Computed values

Compound, Space group, System, Method, Remark, Result
HgBrI, Cmc21, at 1 GPa, rev-vdW-DF2, -, mean atomic volume 33.3 Å³/atom
CoHgTi4, P4/mmm, -, PBEsol+DMFT, -, largest paramagnetic-state d-shell local moment at long times 0.295 μB; highest instantaneous on-site magnetic moment of the d electrons 1.693 μB; quasi-particle mass in units of the bare band mass 1.308
C2H8MnN2O4Te2, P2_1/c, pressure: 8 GPa, HSE06, doubtful, hole effective mass (harmonic mean over directions) 0.730 m_e
As2C2F12N2Te4, P2_1/c, -, r²SCAN+D3(BJ), doubtful, average electron effective mass 2.73 m_e
MnSe4Ta2, C2/m, parallel spins, LDA (VWN), -, D(E) averaged from about 0.4 eV below to about 0.4 eV above E_F 0.528 states/eV per atom; spin polarization ratio near the Fermi energy -0.47 %; highest spin moment of any atom 3.809 μB
FeMnSnV, F-43m, -, r²SCAN, -, D(E) averaged from about 0.2 eV below to about 0.2 eV above E_F 0.081 states/eV per atom
LaS2Tl, R-3m, -, optB88-vdW, -, bulk modulus B 44 GPa
Ba2CoNaN, P4/mmm, -, HSE06, -, mean atomic volume 25.0 Å³/atom
Zr4CuIn3, P4/mmm, -, SevenNet-0 (machine-learned potential), without LO-TO splitting, ω_max(Γ) 166 cm⁻¹
HfGaIr2, Fm-3m, on the lattice of HfMnIr2, HSE06, -, calculated electronic band gap 0.00 eV
AgZn2ScSe4, Pm, -, PBEsol, without LO-TO splitting, ω_max(Γ) 291 cm⁻¹
CCr4P3, C2, pressure: 4 GPa, r²SCAN, -, longest Cr bond length in the first coordination shell 2.517 angstrom; volumetric change -3.431 %